Calculated properties

Crystal	Space group	Method	Result
SnLa6Sb	Fm-3m	GGA-PBE	ρ_calc 7.01 g/cm³; energy above the lowest-energy combination of other phases 27 meV per atom; cohesive energy (E_coh) 4.46 eV/atom; density of states at the Fermi level 1.32 per eV per atom
SnHg2S4	I-4	r²SCAN	ρ_calc 5.95 g/cm³; energy above the lowest-energy combination of other phases 43 meV per atom; cohesive energy (E_coh) 2.59 eV/atom
CuSeS	P213	r²SCAN	net magnetization 0.0 μB per atom
Bi2O6C4	P-1	r2SCAN+rVV10	E_form -0.8 eV/atom